Calculated properties

* hexagonal AsAuC2Ta4 [P-6m2], +1.6% equibiaxial strain in (0001): PET-MAD-S 1.6 (machine-learned potential) E_strain 5.676 meV atom⁻¹, mean biaxial stress (tension positive) 3.996 GPa
* tetragonal Ti2MnIn intermetallic [P4/mmm], P = 8 GPa: r2SCAN atomic volume 15.1 Å3/atom
* VWB2 [Amm2]: r2SCAN crystallographic density Dx 10.99 g/cm^3, mean nearest-neighbor separation 2.052 Å, lattice parameter a 3.029 Å, lattice parameter b 3.109 Å, c-axis lattice parameter 8.230 Å, average of the 7 shortest interatomic distances from the W site 2.317 Å
* tetragonal Al2MgS2Se2 [P-4]: HSE06 conduction-band effective mass 0.62 mₑ